formula & symmetry & case & method & remark & result \\
\hline
tetragonal SrTiO$_3$ & I4/mcm, No. 140 & Ag substituting for Ti, charge +1, atom: O with 1 Ag at 1.98 Å, 1 Ti at 2.01 Å and 4 Sr at 2.61 to 2.94 Å, 2.0 Å from the defect & r²SCAN ΔSCF & such values missed their lab check; metastable, as the same atoms form a lower defect; less sure, as charge may have moved towards the hole & O 1s core-level shift relative to the same site in the perfect crystal 0.16 eV; O 1s BE shift referenced to the mean over O sites in the pristine host 0.16 eV; final-state contribution to the O 1s core-level shift relative to the same site in the perfect crystal -0.52 eV \\
hydroxylated α-cristobalite SiO$_2$(101) (single silanols, 4.9 OH/nm²) & - & O atom (in C12H14O3Y; bonded to O and C; one of 2 alike) of the adsorbed product of the step O-Y(MeCp)2* + O3 → O-Y(MeCp)(MeCpO3)* (earlier: Y(MeCp)3 binds at O-H and loses MeCp as MeCpH), 0.61 nm⁻² coverage & PBEsol ΔSCF on r²SCAN+rVV10 geometries & not checked against measurements; the product may have lower forms; less sure, as electrons probably drifted into a level that the hole pulls down & BE(O 1s) − BE(O 1s, O bonded to O in O$_3$ gas) -3.04 eV \\